formula; case; method; remark; QCC C_Q for In-115 [MHz]
amorphous InGaZnO4; "In atom (bonded to 5 O and 1 H; to 6 O without the defect; 2.31 Å from the defect) at an O vacancy holding one H (charge -1; as H on metal; the missing O was bonded to 1 In, 2 Ga and 1 Zn; nearest metals Ga at 1.8 Å, Ga at 2.1 Å, In at 2.3 Å, Zn at 2.4 Å and In at 3.7 Å)"; LAK on r²SCAN geometries; "such values missed their lab check, which had only other elements; a learned potential made the glass; metals trap two of the electrons, and in HSE06 such forms are almost never as stable as charge +1"; 245